Computed values

Compound	System	Method	Remark	Result
unsupported 6-cation-layer Hf0.5Zr0.5O2 (001) slab cleaved from the monoclinic P21/c phase	Hf and Zr in alternate planes, 2×1 cell, bare, doped with 1 La for Hf and 1 interstitial H per 53 Å² cell, dopants in the middle layers	LDA on r²SCAN+rVV10 geometries	not checked against measurements	E_sol (from H2O and hexagonal La2O3, releasing m-HfO2) 0.032 eV per La
unsupported 6-cation-layer HfO2 (-111) slab cleaved from the monoclinic P21/c phase	with 2 H2O taken up on each face, doped with 1 La for Hf and 1 interstitial H per 44 Å² cell, dopants in the outermost cation layer	PBEsol on r²SCAN+rVV10 geometries	not checked against measurements	E_sol (from H2O and hexagonal La2O3, releasing m-HfO2) -0.643 eV per La
unsupported 6-cation-layer ZrO2 (-111) slab cleaved from the monoclinic P21/c phase	2×1 cell, bare, doped with 2 La for Zr and 1 O vacancy per 89 Å² cell, dopants in the middle layers	r²SCAN+rVV10	not checked against measurements	La dopant formation energy with hexagonal La2O3 as source and monoclinic ZrO2 as sink 1.037 eV per La; absolute difference in vacuum-level step between the doped and undoped films 0.33 eV